DFT results

Task: estimate the HISS result for a •N=Si2 center near the Si₃N₄ interface with polar GaN surfaces (1.8 Å from the N-face GaN (0001̄) interface (interface 2) into the amorphous Si₃N₄) (remark: one site in one model; shallow levels aren't counted).
Answer: stable charge with the Fermi level at the VBM of GaN 0.00 e and stable charge with the Fermi level at the CBM of GaN -1 e